| Crystal | Space group | Functional | Result |
|---|---|---|---|
| Ni2RhIr3 | C2/c, No. 15 | r²SCAN + SOC | μ_orb of Ni (spins ∥ b) 0.014 μB; μ_orb of Rh (spins ∥ b) 0.013 μB; mL(Ni) with the spin axis along [0.02 0 1] 0.010 μB; mL(Rh) with the spin axis along [0.02 0 1] 0.015 μB |
| Sc3Mn2Ge3 | P63/mcm | r²SCAN + SOC | local orbital moment on Mn for spin quantisation along the c axis 0.016 μB; Mn orbital magnetic moment (spin quantization axis along a) 0.013 μB |
| VAt2 | P-3m1, No. 164 | r²SCAN + SOC | mL(At) with the spin axis along [0.50 1 −0.72] 0.013 μB; At orbital magnetic moment (spin quantization axis along a) 0.011 μB |
| GaAl2VO6 | R3, No. 146 | r²SCAN + SOC | mL(V) with the spin axis along [−0.09 −0.04 1] -0.023 μB; mL(V) with the spin axis along [0.01 1 0] -0.035 μB |
| CrRu4Ga3 | I4/mmm, No. 139 | r²SCAN + SOC | local orbital moment on Ru for spin quantisation along the c axis 0.030 μB; Ru orbital magnetic moment (spin quantization axis along a) 0.036 μB |
| FeIrPd | P4/nmm, No. 129 | r²SCAN + SOC | local orbital moment on Ir for spin quantisation along the c axis -0.010 μB; Fe orbital moment for magnetization along [1 −1 0] 0.082 μB; Ir orbital moment for magnetization along [1 −1 0] 0.015 μB |
| MgCoIn2 | Cmcm | r²SCAN + SOC | In orbital magnetic moment (spin quantization axis along a) -0.004 μB; μ_orb of In (spins ∥ b) -0.001 μB |
| NiIrVS4 | Imma, No. 74 | r²SCAN + SOC | local orbital moment on Ni for spin quantisation along the c axis 0.079 μB; local orbital moment on Ir for spin quantisation along the c axis -0.013 μB; Ni orbital magnetic moment (spin quantization axis along a) 0.049 μB; Ir orbital magnetic moment (spin quantization axis along a) 0.013 μB |
| MnNi3Ga2 | P4/mmm, No. 123 | r²SCAN + SOC | local orbital moment on Mn for spin quantisation along the c axis 0.016 μB; Mn orbital magnetic moment (spin quantization axis along a) 0.013 μB |
| Na2CrVSe4 | P2/m, No. 10 | r²SCAN + SOC | mL(Cr) with the spin axis along [0.38 0 1] 0.004 μB; mL(V) with the spin axis along [0.38 0 1] -0.044 μB; μ_orb of Cr (spins ∥ b) -0.001 μB |
| RbMnGaF6 | P312, No. 149 | r²SCAN + SOC | local orbital moment on Mn for spin quantisation along the c axis 0.002 μB; Mn orbital moment for magnetization along [1 −1 0] 0.002 μB |
| V3MnRu2 | P4/mmm | r²SCAN + SOC | local orbital moment on Mn for spin quantisation along the c axis 0.013 μB; local orbital moment on Ru for spin quantisation along the c axis 0.022 μB; Mn orbital magnetic moment (spin quantization axis along a) 0.014 μB; Ru orbital magnetic moment (spin quantization axis along a) 0.022 μB |
| NbCoNiPt | Pmmm, No. 47 | r²SCAN + SOC | μ_orb of Co (spins ∥ b) 0.034 μB; local orbital moment on Co for spin quantisation along the c axis 0.050 μB |
| TaCo5 | Cmmm, No. 65 | r²SCAN + SOC | μ_orb of Ta (spins ∥ b) 0.012 μB; local orbital moment on Ta for spin quantisation along the c axis -0.011 μB |
| CrFePt2 | I-4m2, No. 119 | r²SCAN + SOC | local orbital moment on Fe for spin quantisation along the c axis 0.077 μB |
| ZrFeCoGe2 | I-4m2 | r²SCAN + SOC | local orbital moment on Fe for spin quantisation along the c axis 0.059 μB; Fe orbital magnetic moment (spin quantization axis along a) 0.073 μB |